Calculated properties

Calculations on Ba₄BiTe₂I (#139) with GGA-PBEsol yield a mh* (harmonic average over directions) of 0.283 m_0, a polycrystalline shear modulus in the Voigt-Reuss-Hill approximation of 15.56 GPa, a Young's modulus (Voigt–Reuss–Hill average) of 39.37 GPa, an elastic stiffness c11 of 72.95 GPa and an elastic stiffness c12 of 7.10 GPa.
Calculations on Mg₄ZnS₅ (#166) with r2SCAN50 yield a computed bandgap energy of 5.58 eV.